First-principles data

## baddeleyite-type HfO₂, V_O defect, on the O site with 4 Hf neighbours at a mean 2.20 Å, net spin 1 μB at charge +1 and 0 μB at charge 0, in a metastable form at charge +1
DD-r²SCAN results
remark: the host also self-traps holes; such values missed their lab check
classical (Franck-Condon) emission energy for radiative hole capture at charge 0: 3.16 eV
Franck-Condon photoionization energy for hole release from charge +1: 5.21 eV